Calculated properties

[optB88-vdW//rev-vdW-DF2] ligand loss from adsorbed Rh(cyclo[C(CHCH3)CHCHCHCH])(chd) to give Rh(chd)* and cyclo[C(CHCH3)CHCHCHCH]* on Rh(211), chd: 1,3-cyclohexadiene (remark: this method puts whole depositions too far uphill): ΔrE for separately adsorbed species = -0.62 eV
[rev-vdW-DF2//r2SCAN+rVV10] a-HfO2 with a surface OH coverage of 6.7 per nm², reaction RuCp2 → Ru(C5H5)* + C5H5* (RuCp2 = bis(cyclopentadienyl)ruthenium), cell footprint 1.19 nm² (remark: not checked against measurements; one patch of a glass that a learned potential made): ΔEr for forming the adsorbed products from the non-interacting reactants = 1.22 eV